Simulation summary

[SevenNet-l3i5 (machine-learned potential)] ZnFeP2O7 (space group P1): cell volume per atom = 11.8 Å3/atom
[DFT (r2SCAN)] Mg2Zn5Se2Te5 (space group R3m): electron effective mass m* = 0.18 mₑ